Calculated properties

When Cs3OsO5 in Cmcm is calculated with r²SCAN, the nearest neighbours (Os–O) is 1.78 Å and the nearest neighbours (Cs–O) is 2.95 Å.

We ran r²SCAN on YAu2Ge in Cmcm and found that its nearest neighbours (Au–Ge) is 2.69 Å and its nearest neighbours (Y–Ge) is 3.04 Å.

We ran r2SCAN+U on Na4MnSbO6 in P1 and found that its nearest neighbours (Sb–O) is 1.96 Å, its nearest neighbours (Mn–O) is 1.97 Å and its nearest neighbours (Na–O) is 2.23 Å.

We ran r²SCAN on VMo5Cr4 in P4/mmm and found that its nearest neighbours (Mo–Cr) is 2.61 Å and its nearest neighbours (V–Mo) is 2.63 Å.

When Hf2CrPt in P4/mmm is calculated with r²SCAN, the nearest neighbours (Hf–Cr) is 2.79 Å and the nearest neighbours (Hf–Pt) is 2.85 Å.

We ran r²SCAN on Ta3Fe8Al in P3m1 and found that its nearest neighbours (Fe–Fe) is 2.37 Å, its nearest neighbours (Fe–Al) is 2.78 Å and its nearest neighbours (Ta–Fe) is 2.78 Å.

We ran r²SCAN on orthorhombic CuGeO3 in Pmma and found that its nearest neighbours (Ge–O) is 1.75 Å and its nearest neighbours (Cu–O) is 1.93 Å.

We ran r²SCAN on CaAg2Au9 in R-3m and found that its nearest neighbours (Au–Au) is 2.72 Å, its nearest neighbours (Ag–Au) is 3.03 Å and its nearest neighbours (Ca–Au) is 3.18 Å.

When NdHoCl3 in C2/m is calculated with r2SCAN+rVV10, the nearest neighbours (Ho–Cl) is 2.72 Å and the nearest neighbours (Nd–Cl) is 2.78 Å.

We ran r2SCAN+rVV10 on K3Np3SnSe8 in R-3m and found that its nearest neighbours (Sn–Se) is 2.85 Å, its nearest neighbours (Np–Se) is 2.90 Å and its nearest neighbours (K–Se) is 3.28 Å.

When TiNi14Zn in P4/mmm is calculated with r²SCAN, the nearest neighbours (Ni–Ni) is 2.45 Å, the nearest neighbours (Ni–Zn) is 2.49 Å and the nearest neighbours (Ti–Ni) is 2.49 Å.

When ZrVPt6 in P4/mmm is calculated with r²SCAN, the nearest neighbours (Pt–Pt) is 2.77 Å, the nearest neighbours (V–Pt) is 2.77 Å and the nearest neighbours (Zr–Pt) is 2.81 Å.